Crystal, Case, Method, Remark, First moment of the lowest majority-spin Ta d conduction-band level above the VBM [eV], Bottom edge of the lowest Ta d level (majority spin) in the CB relative to the VBM [eV], Upper band edge of the lowest majority-channel Ta d state in the conduction band relative to the VBM [eV], Occupation of the lowest majority-spin Ta d state in the CB [%], Fraction on Ta of the lowest Ta d level in the majority-spin conduction band [%]
β-Ga2O3 (space group C2/m) doped with 1.6×10²¹ cm⁻³ Ta (4.17% substitution on the Ga sublattice), "r2SCAN cell dimensions of the dopant-free crystal, periodic neutral dopants on 6-coordinate sites with O ligands, local point group m, spin-orbit effects excluded", LAK on r²SCAN geometries, not checked against measurements, 3.41, 3.31, 3.46, 100, 77